Simulation summary

* amorphous form of AlOF, ligand transfer F* + Zn(C2H5)2 → C2H5* + ZnF(C2H5), which hands C2H5 to a top Al atom (originally bonded to 4 F and 2 O), 1.39 nm² surface cell: ωB97M-V//r2SCAN+rVV10 (remark: not checked against measurements; one site of one small amorphous model; the ligand ends on another atom; the starting site has a lower form) overall reaction energy, separated reactants to separated products 1.14 eV, ΔE_des of the gaseous product 1.25 eV
* CHCCCHO(ads) → CHCCCO(ads) + H(ads) on the Ir(100) surface: optB88-vdW//rev-vdW-DF2 (remark: not checked against measurements) Δ_rE for separately adsorbed species -0.14 eV
* vitreous InGaZnO4, reaction Zn-O + HCl → Zn-Cl + H-O of one molecule with one Zn-O bond, at one 1.97 Å bond picked for a low product, with the attacked Zn bonded to 4 O, and the leaving O to 2 Zn and 2 In at angles of 84°, 113° and 166° to the bond: rev-vdW-DF2 on r2SCAN+rVV10 geometries (remark: the same calculation in r2SCAN+rVV10 missed its lab check on reaction energies; a learned potential made the glass; other bonds change too; the search is unsure in glasses with a metal; the molecule falls apart with no barrier; the attacked bond doesn't fully break) Δ_rE relative to the infinitely separated molecule and glass, negative if exoergic -0.83 eV
* monolayer MoS2, with one top S in 16 missing, reaction ZnEt2 → ZnEt* + Et* (dissociative adsorption), 1.40 nm² surface cell: rev-vdW-DF2//r2SCAN+rVV10 (remark: not checked against measurements; a structure isn't fully relaxed) energy of the product relative to the separated reactants 0.64 eV
* reaction Al(CH3CH(CH2)CH3)(Me-amd)* → Al(CH3CH(CH2)CH3)* + Me-amd* on Al-terminated Ni2Al3(10-11), Me-amd: N,N'-dimethylacetamidinate: rev-vdW-DF2 (remark: this method puts whole depositions too far uphill) Δ_rE for separately adsorbed species 0.01 eV
* PSG with a 1:8 P:Si atomic ratio (modeled as Si32P4O74), reaction P-O + H2S → P-SH + H-O of one molecule with one P-O bond, one scissile bond (1.58 Å, chosen for a low TS), attacked P center bound to 4 O, leaving-group O to 1 P and 1 Si at 143° to the scissile bond: r2SCAN+rVV10 (remark: this method missed its lab check on reaction energies; the glass is a bond-switching model) Δ_rE relative to the infinitely separated molecule and glass, negative if exoergic -0.08 eV
* amorphous Si3N4 with 4.3 NH2 and 4.3 NH per nm², etch step (*N)3Si(NH2) + HCl(g) → (*N)2SiCl(NH2) + *NH (HCl breaking the Si-N back bond), four-coordinate silicon site, initial bond distances to nitrogen 1.73, 1.73, 1.79 and 1.79 Å, 1.16 nm² cell: HSE06-D3(BJ)//r2SCAN+rVV10 (remark: not checked against measurements; its edge-sharing tetrahedra may be unusually reactive; one patch of a glass that a learned potential made; one site of one small amorphous model; the surface is metastable, as it has a lower form) E(product) − E(separated reactants) 0.30 eV
* H loss from SiH4* to give SiH3* and H* on the Si-terminated (110) facet of Mo3Si already carrying 17.7 F adatoms per nm², surface cell area 1.35 nm²: rev-vdW-DF2 (remark: not checked against measurements; the surface itself rearranges; it may split as it lands; the layer rearranges into a higher form than its reference, and a lower one may exist) Δ_rE for separately adsorbed species 1.70 eV
* the reaction Rh(acac)2* → Rh(acac)* + acac* on Rh(100), acac: acetylacetonate: optB88-vdW//rev-vdW-DF2 (remark: this method puts whole depositions too far uphill) Δ_rE for separately adsorbed species -0.08 eV
* Hacac(ads) → acac(ads) + H(ads) on CoSi2(110) with mixed Co/Si termination, Hacac: acetylacetone (enol), acac: acetylacetonate: rev-vdW-DF2 (remark: not checked against measurements) Δ_rE for separately adsorbed species -0.42 eV
* vitreous GeSe, reaction Ge-Ge + H2S → Ge-SH + H-Ge of one molecule with one Ge-Ge bond, lowest obtained in a survey of bonds of the same type: r2SCAN on r2SCAN+rVV10 geometries (remark: the same calculation in r2SCAN+rVV10 missed its lab check on reaction energies; a learned potential made the glass) Δ_rE relative to the infinitely separated molecule and glass, negative if exoergic 0.73 eV
* CH3N* dissociating to CH2N* + H* on Al/Cu-terminated θ-CuAl2(101): rev-vdW-DF2 (remark: not checked against measurements) Δ_rE for separately adsorbed species 0.56 eV
* the reaction Ta(CH3)(NH)Cl* → Ta(NH)Cl* + CH3* on N-terminated ε-TaN(10-11): r2SCAN+rVV10//rev-vdW-DF2 (remark: this method puts whole depositions too far uphill) Δ_rE for separately adsorbed species 0.26 eV
* the reaction CH3CH2CH* → CH3CH2C* + H* on Al/Cu-terminated η2-CuAl(001) (axes b < c < a): RPBE//rev-vdW-DF2 (remark: not checked against measurements) Δ_rE for separately adsorbed species 0.62 eV
* elementary step N2H4* → NH2NH* + H* over Ru(10-15) in the presence of 1.8 adsorbed PhEt molecules per nm², 1.69 nm² cell, PhEt: ethylbenzene: RPBE//rev-vdW-DF2 (remark: not checked against measurements) Δ_rE for separately adsorbed species -0.38 eV
* vitreous La2Si2O7, reaction La-O + HCl → La-Cl + H-O of one molecule with one La-O bond, for cleavage of one typical La–O bond of length 2.64 Å, La center bound to 8 O, departing O bound to 1 Si and 3 La, angles at O of 94°, 98° and 113° to the bond: r2SCAN on r2SCAN+rVV10 geometries (remark: the same calculation in r2SCAN+rVV10 missed its lab check on reaction energies; a learned potential made the glass; other bonds change too; the search is unsure in glasses with a metal; the molecule falls apart with no barrier; the attacked bond doesn't fully break) Δ_rE relative to the infinitely separated molecule and glass, negative if exoergic -0.06 eV
* the reaction SiH4* → SiH3* + H* on Si-terminated IrSi(011) (axes b < a < c) precovered with 4.4 PF3 per nm², 1.57 nm² cell: RPBE//rev-vdW-DF2 (remark: not checked against measurements; an adsorbed state may be short-lived) Δ_rE for separately adsorbed species 0.04 eV
* vitreous GeSe2, reaction Ge-Se + HBr → Ge-Br + H-Se of one molecule with one Ge-Se bond, at one 2.51 Å bond picked as typical, with the attacked Ge bonded to 3 Se and 1 Ge, and the leaving Se to 3 Ge at angles of 105° and 111° to the bond: r2SCAN on r2SCAN+rVV10 geometries (remark: the same calculation in r2SCAN+rVV10 missed its lab check on reaction energies; a learned potential made the glass) Δ_rE relative to the infinitely separated molecule and glass, negative if exoergic 0.38 eV
* Ge monolayer on Si(001)-(2×1), bare except at the reaction site, reaction SiHCl* → SiCl* + H* (decomposition of an adsorbed fragment; the group's H moves to a surface Ge atom that is bonded to its site) bridging neighbouring atoms of two dimers in one row (Ge and Ge), 2.36 nm² surface cell: RPBE//r2SCAN+rVV10 (remark: not checked against measurements; the reference surface relaxed to a lower form) reaction energy ΔE 0.11 eV, reaction energy for forming the product at the most favorable site found -0.09 eV
* H-terminated Si(100)-(2×1) (one H per dimer atom), etch step F2(g) → F (on a further Si) + F (on the site's neighbour Si), with none of the surface's bonds parted (the first reaction of F2 near the Si-Si back bond of (*Si)2(*SiH)SiH; doped with P; P in place of a subsurface Si, two bonds from the site), 1.18 nm² surface cell: r2SCAN+rVV10 (remark: not checked against measurements; a state is metallic, and so sensitive to the k-mesh; for very heavy doping, and the dopant's effect is uncertain by about 0.1 eV) E(product) − E(separated reactants) -5.35 eV
* the reaction Ni(iPr-dad)2* → Ni(iPr-dad)* + iPr-dad* on Al-terminated NiAl(100), iPr-dad: 1,4-diisopropyl-1,4-diazabutadiene: rev-vdW-DF2 (remark: this method puts whole depositions too far uphill) Δ_rE for separately adsorbed species -4.69 eV
* organosilicate glass (SiCOH) with one methyl group to three Si (modelled as Si30C10O55H30), reaction Si-O + H2S → Si-SH + H-O of one molecule with one Si-O bond, at one 1.63 Å bond picked for a low transition state, with the attacked Si bonded to 4 O, and the leaving O to 2 Si at an angle of 126° to the bond: r2SCAN on r2SCAN+rVV10 geometries (remark: the same calculation in r2SCAN+rVV10 missed its lab check on reaction energies; the glass is a bond-switching model) Δ_rE relative to the infinitely separated molecule and glass, negative if exoergic 0.84 eV
* vitreous ZrO2, reaction Zr-O + H2S → Zr-SH + H-O of one molecule with one Zr-O bond, for one 2.01 Å Zr–O bond chosen for its low-energy transition state, attacked Zr coordinated by 6 O, leaving O by 3 Zr, Zr–O–Zr angles 99° and 151° to that bond: r2SCAN+rVV10 (remark: this method missed its lab check on reaction energies; a learned potential made the glass; other bonds change too; the search is unsure in glasses with a metal; the attacked bond doesn't fully break) Δ_rE relative to the infinitely separated molecule and glass, negative if exoergic 0.33 eV
* bare Co(0001), reaction GeH4 → GeH3* + H* (dissociative adsorption), 0.84 nm² cell: rev-vdW-DF2//r2SCAN+rVV10 (remark: not checked against measurements) energy of the product relative to the separated reactants -1.82 eV
* SiClF2* ⟶ SiF2* + Cl* on the Si-terminated ZrSi2(021) surface (c < a < b): optB88-vdW//rev-vdW-DF2 (remark: not checked against measurements) Δ_rE for separately adsorbed species -0.48 eV
* OH-functionalized amorphous HfO2 (6.7 groups/nm²), reaction O-H* + AlMe2Cl → O-AlMeCl* + CH4 (first ligand exchange), 1.19 nm² supercell: r2SCAN+rVV10 (remark: not checked against measurements; one patch of a glass that a learned potential made) E(separated products) − E(separated reactants) at the best site found -3.44 eV
* dissociation of adsorbed CH2N into HCN* and H* on the Ru/Si-terminated (110) surface of CsCl-type RuSi at an extra Si precoverage of 14.4 nm⁻², surface cell area 0.97 nm²: r2SCAN+rVV10//rev-vdW-DF2 (remark: not checked against measurements; the surface itself rearranges) Δ_rE for separately adsorbed species 0.97 eV
* the reaction MoO(OH)Br2* → MoOBr2* + OH* on Mo/Si-terminated tetragonal MoSi2(110): optB88-vdW//rev-vdW-DF2 (remark: this method puts whole depositions too far uphill) Δ_rE for separately adsorbed species 0.01 eV
* reaction Hf(MeCp)(NH2)* → Hf(MeCp)* + NH2* on Hf/N-terminated HfN(100): RPBE//rev-vdW-DF2 (remark: this method puts whole depositions too far uphill) Δ_rE for separately adsorbed species 0.87 eV
* CH3O* → HCHO* + H* on the Al-terminated D0₂₃ ZrAl3(110) surface: optB88-vdW//rev-vdW-DF2 (remark: not checked against measurements) Δ_rE for separately adsorbed species 0.82 eV
* dissociation of adsorbed HCO into adsorbed CH and O on the Si/Ti-terminated Ti5Si3(0001) surface: RPBE//rev-vdW-DF2 (remark: not checked against measurements; the program warned about an electronic state; an adsorbed atom has sunk below the surface) Δ_rE for separately adsorbed species -2.16 eV
* Ni(CO)3* fragmentation step giving Ni(CO)2* + CO* on an Ni(111) slab: RPBE//rev-vdW-DF2 (remark: this method puts whole depositions too far uphill) Δ_rE for separately adsorbed species -0.30 eV